DFT results

According to r2SCAN+rVV10, Hf0.5Zr0.5O2 in the orthorhombic Pbcn structure with 6.25% Sn substitution on the cation sublattice (fully relaxed, single Hf15Zr15Sn2O64 SQS) has a cell volume normalised by the number of cation sites of 36.56 Å3.
According to r2SCAN+rVV10, tetragonal (P42/nmc) Hf0.5Zr0.5O2 with W on 12.5% of the cation sites and compensating vacancies on 6.25% of the cation sites (stress-free, one quasi-random Zr14Hf12W4O64 cell) (remark: the tetragonal cell is distorted, and is tetragonal only on average) has a cell volume normalised by the number of cation sites of 33.38 Å3.
According to r2SCAN+rVV10, polar orthorhombic (Pca21) HfO2 with Be on 3.12% of the cation sites and compensating vacancies on 1.56% of the O sites (fully relaxed, one Hf31BeO63 SQS, uniform switching through the tetragonal P4_2/nmc structure) (remark: the tetragonal structure is distorted) has a volume per cation at the transition state of 33.30 Å3 and a calculated band gap (at the transition state) of 4.8 eV.
At the r2SCAN+rVV10 level, zinc-blende-type AlN alloyed with Zn and Ta at cation fractions of 25% and 12.5%, respectively (fully relaxed, single Al30Zn12Ta6N48 SQS) shows a cell volume normalised by the number of cation sites of 22.44 Å3.
According to r2SCAN+rVV10, (Ca, Ti)-codoped w-AlN with Ca on 4.17% and Ti on 4.17% of cation sites (cell relaxed to zero stress, single Al44Ca2Ti2N48 SQS, lowest-energy polarization inversion path found with no imposed uniformity, 48 f.u.) has a volume per cation at the transition state of 21.76 Å3, an axial ratio c/a at the transition state of 1.606 and a calculated band gap (at the transition state) of 2.8 eV.
At the r2SCAN+rVV10 level, (Ca, Zr)-codoped w-AlN with Ca on 8.33% and Zr on 8.33% of cation sites ((0001) film, ε_xx = ε_yy = +3%, single SQS cell (Al40Ca4Zr4N48)) shows a cell volume normalised by the number of cation sites of 23.22 Å3, a c/a ratio of 1.488, a mean wurtzite internal parameter u of 0.3983 and an average in-plane stress (positive = tensile, negative = compressive) of 9.9 GPa.
At the r2SCAN+rVV10 level, the noncentrosymmetric orthorhombic Pca2₁ polymorph of ZrO2 (ε_xx = ε_yy = -1% referred to the polar phase's (111) plane, this phase's own lowest-energy orientation) shows a cell volume normalised by the number of cation sites of 33.51 Å3 and an average in-plane stress (positive = tensile, negative = compressive) of -3.9 GPa.
According to r2SCAN+rVV10, tetragonal (P42/nmc) ZrO2:Ga with Ga at a cation-site fraction of 6.25% and compensating V_O at an O-site fraction of 1.56% (Zr30Ga2O63 SQS supercell, one configuration, matched to the polar phase's (111) plane at -2% biaxial strain, own lowest-energy orientation) has a cell volume normalised by the number of cation sites of 33.31 Å3 and an average in-plane stress (positive = tensile, negative = compressive) of -1.8 GPa.
At the r2SCAN+rVV10 level, HfO2 in the antipolar Pbca structure with a cation-site C doping level of 3.12% (fully relaxed, single Hf31CO64 SQS) shows a cell volume normalised by the number of cation sites of 32.95 Å3.
According to r2SCAN+rVV10, non-polar orthorhombic (Pbcn) HfO2 with uncompensated vacancies on 1.56% of the O sites (unstrained Hf32O63 supercell) has a cell volume normalised by the number of cation sites of 36.30 Å3.
At the r2SCAN+rVV10 level, La,W-codoped polar orthorhombic HfO2 (Pca2₁) with 6.25% La and 3.12% W on the cation sites (fully relaxed, single Hf29La2WO64 SQS) shows a cell volume normalised by the number of cation sites of 33.84 Å3 and a mean polar displacement of the anions from their fluorite sites of 0.279 Å.
At the r2SCAN+rVV10 level, polar orthorhombic (Pca21) HfO2 with Ba on 3.12% of the cation sites and compensating vacancies on 1.56% of the O sites (uniform switching through the tetragonal structure, (001) film, ε_biax = 0%, one quasirandom Hf31BaO63 cell) (remark: the tetragonal structure is distorted) shows a volume per cation at the transition state of 33.59 Å3 and a calculated band gap (at the transition state) of 4.9 eV.